First-principles data

Formula; Space group; Functional; Remark; Magnetic moment per atom [μB/atom]
Ba₃Fe₃Ge₂NbO₁₄; No. 150; r2SCAN+U; the magnetic order is undecided; 0.2
Nd₂NCl₃; No. 60; r2SCAN+rVV10; 4f moments left out; 0.0
Y₃MgZn₄; No. 166; r2SCAN meta-GGA; -; 0.0
Ga4Sb3As; I-42m; r2SCANh; -; 0.0
YCu₁₆In₇Al₈Se₁₆S₁₆; No. 1; r2SCANh; -; 0.0
HfSnSe; P4/nmm; r2SCAN meta-GGA; -; 0.0
V3TcB4; Pmm2; r2SCAN meta-GGA; -; 0.0
Y₄Mg₃In; No. 229; r2SCAN meta-GGA; -; 0.0
CaMn₂F₆; No. 162; r2SCAN meta-GGA; the magnetic order is undecided; 1.1
Pt₄AlSi₃; No. 6; r2SCAN meta-GGA; -; 0.0
Mo₂Si; No. 140; r2SCAN meta-GGA; -; 0.0
AcHf₄N₆; No. 63; r2SCAN meta-GGA; -; 0.0